Calculated properties

bare Cu(111), O atom (bonded to C and Ge, and to Cu of the surface; O-C 1.42 Å, O-Ge 2.03 Å, O-surface Cu 1.99 Å; one of 2 alike) of intact adsorbed Ge(OMe)4, coverage 1.14 per nm² by RPBE ΔSCF on r²SCAN+rVV10 geometries (remark: its lab check passed, but had no case like this; at best metastable, as a reacted form is lower) -> BE(O 1s) relative to the Fermi edge with single-line experimental calibration 530.38 eV
(0001)-oriented α-Al₂O₃ with its surface hydroxylated to 15.3 bridging OH per nm², surface O atom (bonded to 2 Al, and to Al of the adsorbate; level with the adsorbate-free surface's top heavy atom; one of 2 alike) beside the adsorbed product of the step (O)2AlMe* + H2O → (O)2Al(OH)* + CH4 (earlier: AlMe3 monomer binds at O-H and loses Me as CH4, then the grafted group loses Me as CH4 to another O-H), surface coverage 0.73 nm⁻² by r²SCAN ΔSCF on r²SCAN+rVV10 geometries (remark: its lab check passed, but had no case like this; the product may have lower forms) -> O 1s binding energy (referenced to the vacuum level of the adsorbate-free surface, calibrated to one measured line) 534.20 eV, O 1s binding energy shift relative to the substrate peak -0.04 eV, initial-state contribution to the substrate-referenced oxygen 1s binding-energy shift -0.53 eV, relaxation contribution to the O 1s chemical shift with respect to the substrate peak 0.49 eV
monoclinic HfO2(010) between Mo(110) electrodes, O atom (bonded to 1 Al at 1.93 Å, 2 Hf at 2.10 to 2.16 Å and 1 Mo at 2.33 Å; bonded to the added Al; 1.6 Å into the monoclinic HfO2(010) from the electrode's outer plane) at Al on Mo's site (in the electrode's outer plane) in a stack by r²SCAN ΔSCF (remark: atoms' shifts narrowly missed their lab check; one small model of the interface; the oxide's binding energies are probably too high) -> O 1s XPS peak position in binding energy (E_F = 0, calibrated to one measured peak) 530.96 eV
adsorbate-free Ti(0001), O atom (in C6H5CoO; bonded to C, and to 3 Ti of the surface) of the adsorbed product of the step CoCp(CO)2 → Co(C5H5)(CO)* + CO*, surface coverage 0.84 nm⁻² by RPBE ΔSCF on r²SCAN+rVV10 geometries (remark: its lab check passed, but had no case like this; the product may have lower forms) -> BE(O 1s) relative to the Fermi edge with single-line experimental calibration 532.13 eV
α-cristobalite SiO2(101) with 4.9 single silanols per nm², surface O atom (bonded to Si, and to Ge of the adsorbate; 0.3 Å below the adsorbate-free surface's top heavy atom) beside the adsorbed product of the step O-GeCl3* + Sb(SiMe3)3 → O-GeCl2(Sb(SiMe3)2)* + SiMe3Cl (earlier: GeCl4 binds at O-H and loses Cl as HCl), coverage 0.61 per nm² by PBEsol ΔSCF on r²SCAN+rVV10 geometries (remark: its lab check passed, but had no case like this; the product may have lower forms; less sure, as electrons probably drifted into a level that the hole pulls down) -> O 1s binding energy (referenced to the vacuum level of the adsorbate-free surface, calibrated to one measured line) 537.34 eV, O 1s binding energy shift relative to the substrate peak -0.61 eV
Ge(100)-(2×1), with one OH and one H on each dimer, and every OH on the same side of the row, surface O atom (bonded to Ge, and to Si of the adsorbate; 0.1 Å above the adsorbate-free surface's top heavy atom) beside the adsorbed product of the step O-H* + SiCl4 → O-SiCl3* + HCl, coverage 0.78 per nm² by HSE06 ΔSCF on r²SCAN+rVV10 geometries (remark: its lab check passed, but had no case like this; the product may have lower forms) -> O 1s binding energy (referenced to the vacuum level of the adsorbate-free surface, calibrated to one measured line) 536.20 eV
TiN(001)/monoclinic HfO₂(010)/TiN(001) capacitor, added O atom (bonded to 6 Ti at 2.18 to 2.21 Å; 4.2 Å into the electrode from the electrode's outer plane) at O on N's site (4.2 Å into the electrode from the electrode's outer plane) in a stack by LAK ΔSCF on r²SCAN geometries (remark: atoms' shifts narrowly missed their lab check; one small model of the interface; the stack has a lower, rebuilt form) -> O 1s XPS peak position in binding energy (E_F = 0, calibrated to one measured peak) 531.34 eV
hydroxylated wz-ZnO(0001) (5.6 μ-OH nm⁻²), surface O atom (bonded to H and 2 Zn; accepting an H bond from O; 0.1 Å above the adsorbate-free surface's top heavy atom; one of 2 alike) beside intact adsorbed HfCp(NMe2)3, surface coverage 0.92 nm⁻² by HSE06 ΔSCF on r²SCAN+rVV10 geometries (remark: its lab check passed, but had no case like this; the slab has an unscreened polarization field; partly dissociated, with a bond stretched by over 18%; the slab's own field lowers the top's lines by roughly 0.2 eV against the substrate's; a bond of the surface opens; less sure, as electrons probably drifted into a level that the hole pulls down) -> O 1s binding energy (referenced to the vacuum level of the adsorbate-free surface, calibrated to one measured line) 534.31 eV, O 1s binding energy shift relative to the substrate peak 1.19 eV